First-principles data

Task: estimate the PET-OMat-S (machine-learned potential) result for antimony(III) selenide in P2$_1$/m, no. 11.
Answer: formation energy per atom -0.25 eV atom⁻¹
Experiment gives Sb2Se3 (Pnma) a formation enthalpy of -127.7 kJ/mol (298 K).

Task: estimate the SG4 result for a Cd-on-Ca substitution (CdCa) in calcium hexafluoroplatinate(IV) in R$\bar{3}$, no. 148 (substituted fraction x = 1/4).
Answer: substitution energy E$_{sub}$ 5.50 eV